Computed values

Calculations on Sr3SiO5 (I4/mcm) with r2SCAN yield an enthalpy of formation of -3.21 eV/atom.
Calculations on Mg14ZnGa (P-6m2) with r2SCAN yield an enthalpy of formation of -0.01 eV/atom.